## Sr3Pt2Bi4 [No. 12]
r2SCAN+rVV10 results
Fermi-level density of states g(EF) in the presence of SOC: 0.34 per eV per atom